First-principles data

gas-phase reaction GaF₃ + H₂O₂ → Ga(OOH)F₂ + HF by PW6B95-D3(BJ)//ωB97X-D3(BJ) => H(products) − H(reactants) at 298 K 24.6 kJ mol⁻¹
zinc-blende InP, H–Mg defect pair (Hᵢ–Mg_In), charge 0, atom: P with 1 Mg at 2.45 Å and 3 In at 2.54 to 2.55 Å, 2.4 Å from the defect by PBEsol ΔSCF on r2SCAN geometries (remark: such values missed their lab check, which had only other elements; one k-point can split like atoms by about 0.3 eV) => ΔE_B(P 2p) relative to the perfect crystal -0.28 eV
alpha-Al2O3 in R-3c, Ga on Al's site next to a vacancy of Al, charge -1, spin 1, about C1 symmetry, nucleus: Al with 6 O at 1.83 to 1.96 Å, 8.25 Å from the atom with the most spin by HSE06 (remark: the isotropic part lacks core polarization) => smallest-magnitude principal component of A(²⁷Al) -11.2 MHz, principal ²⁷Al hyperfine coupling of second-largest magnitude -12.9 MHz, largest-magnitude principal component of A(²⁷Al) -13.3 MHz
α-cristobalite SiO2(101) with 4.9 single silanols per nm², after adding 2.5 HF per nm², one impact of a neutral 50 eV Ar atom, incident along the normal, aimed at a point 0.1 Å from the highest Si atom, on a line that passes 0.65 Å from F 0.4 Å above the top and 0.10 Å from Si 1.1 Å below the top, slab at 0 K, depths below the host's highest atom, negative above it by r2SCAN molecular dynamics (remark: the total energy wasn't well conserved; one trajectory, not a mean) => ΔE_pot(t = 0.8 fs) -0.01 eV, ΔE_pot(t = 5 fs) 0.13 eV, ΔE_pot(t = 9.2 fs) 1.80 eV, ΔE_pot(t = 13.4 fs) 10.41 eV, ΔE_pot(t = 16.1 fs) 14.98 eV, ΔE_pot(t = 19.2 fs) 10.89 eV
shorted metal-ferroelectric-metal structure of Pca2_1 Hf₀.₅Zr₀.₅O₂(001) with N-terminated TiN(111) as top and bottom electrodes, 8 cation planes thick, ordered alloy, rock-salt TiN strained to fit the film, abrupt single-domain model, polarization counted from cubic fluorite, with 1 O removed for each outermost cation at its top interface, polarized away from the top interface by PBEsol with a finer k-mesh on r2SCAN+rVV10 geometries (remark: the same calculation in HSE06 missed its lab check) => Schottky barrier for electrons Φ_Bn (P away from the contact) 2.03 eV, n-type Schottky barrier with polarisation pointing towards the interface 4.01 eV, hole barrier height for polarization directed away from the interface 2.10 eV, p-type Schottky barrier with polarisation pointing towards the interface 0.12 eV
Hf1 O2 in No. 29, C–C defect pair (CO–CO), charge -1, at a 4-fold site of O, C1 symmetry, local vibrational mode: the 2nd highest of 2, an asymmetric Hf-C-Hf stretch by RPBE at r2SCAN's lattice (remark: its lab check passed, but had no case like this; may lie within the host's longitudinal optical band) => harm. freq. 815 cm⁻¹
bare W(110), Cl atom (bonded to Al, and to W of the surface) of intact adsorbed AlMe2Cl, coverage 0.88 per nm² by r2SCAN ΔSCF on r2SCAN+rVV10 geometries (remark: its lab check passed, but had no case like this; at best metastable, as a reacted form is lower) => Cl 2p3/2 BE (vs. E_F, one-point calibration to experiment) 198.94 eV
Sb substituting for the Si of a Si dangling bond back-bonded to two N and one O, near the Si₂N₂O/Si(001) interface, 3.4 Å into the amorphous Si2N2O from interface 2 by HISS (remark: one site in one model; not checked against measurements) => passivation reaction energy (negative if exothermic) exchanging atoms with rhombohedral Sb and Si (Fermi level at mid-gap of Si) 3.11 eV
Ba1 O3 Sn1 in No. 221, (100) facet, cubic perovskite structure, 16.5 Å slab, relaxed in the 1×1 cell, cut between atomic planes 2.07 Å apart, with Ba and O outermost on one side and Sn and O on the other, on the side cut with Ba and O outermost, for the Sn atom 2.04 Å below the outermost atom by r²SCAN (remark: may depend on the slab's thickness) => atomic displacement along the outward surface normal from the bulk-truncated position 0.01 Å, displacement parallel to the surface from the ideal bulk site 0.00 Å, Bader effective charge Q 2.53 e, shortest tin-oxygen distance 2.037 Å
tetragonal SrTiO3 in I4/mcm, Co on Ti's site, net spin 3 μB at charge 0 and 4 μB at charge -1, in a metastable form at charge 0 by HSE06 (remark: depends on the cell's size; may include a distortion of the host itself) => mass-weighted lattice relaxation ΔQ between the 0 and -1 charge states 2.74 amu^½ Å, maximum atomic displacement between charge states 0 and -1 0.22 Å
wurtzite ZnO, Ptᵢ diffusion, path: the lowest for long-range travel within one plane, charge +1 by HSE06 (remark: a rival form or path lies close; the supercell may bias an open shell's anisotropy; not checked against measurements) => strain derivative of the migration barrier for biaxial strain in the (001) plane (tensile positive) -24 meV/%, lower limit over orientations of the slope of hopping barrier versus tensile strain, uniaxial loading along [100] -31 meV/%, (∂E_m/∂ε)_max over orientations, uniaxial stress along [100], tension positive 10 meV/%
w-AlN, O–Ge defect pair (ON–GeAl), charge +1, spin 1/2, about Cs symmetry, nucleus: Ge with 3 N at 1.89 to 1.90 Å, part of the defect and with the most spin by DD-PBE0 on HSE06 geometries (remark: this charge is never the stable one) => C_Q(⁷³Ge) -7.98 MHz, site spin magnetisation (Voronoi-cell integration) 0.434 electrons
β-Ga₂O₃ in No. 12, vacancy–S defect pair (VGa–SO), on the Ga site with 4 O neighbours at a mean 1.84 Å and the O site with 3 Ga neighbours at a mean 1.87 Å, net spin 0 μB at charge +3 and 1 μB at charge +2 by HISS (remark: it has rearranged away from the named sites; the same atoms are lower as another defect; one charge is never the lowest (negative U); from an extrapolated curve; such barriers missed their lab check, and real ones can be far lower) => classical barrier to electron trapping by the defect in charge state +3, from configuration-coordinate curves 0.05 eV, ΔE_b for e⁻ capture (Marcus), initial charge state +3 0.04 eV
clean rutile GeO₂ (110) surface, ordered monolayer of the alcohol C8H18O (R-OH → RO* + H*, R = octyl, H* on a surface anion), 3.74 molecules per nm², 2 per cell by rev-vdW-DF2 (remark: not checked against measurements; sensitive to the slab's thickness; protons moved, so the layer isn't quite the equation's product) => per-molecule reaction energy ΔE_r (from the uncoated surface and gaseous reactant, ΔE_r < 0 favorable) -2.03 eV, reaction energy per unit area relative to the uncoated surface and gas-phase molecules (negative = favorable) -7.6 eV/nm²
Sn_W + H adatom pair in a suspended 2H-WS₂ monolayer by HSE06 (remark: the same atoms are lower as another defect; not checked against measurements) => formation energy when neutral (from α-Sn, H2 gas and bcc W) 5.89 eV
a-InGaZnO (In:Ga:Zn = 1:2:1), O atom (bonded to 2 In, 1 Ga and 1 Zn; 2.99 Å from the defect) at an O vacancy holding two H (charge 0; as two H on metals; the missing O was bonded to 2 Ga and 1 Zn; nearest metals Zn at 1.7 Å, Ga at 1.9 Å, Ga at 2.1 Å, Ga at 3.1 Å and Zn at 3.3 Å) by LAK on r2SCAN geometries (remark: such values missed their lab check; a learned potential made the glass) => NQCC C_Q for ¹⁷O 1.30 MHz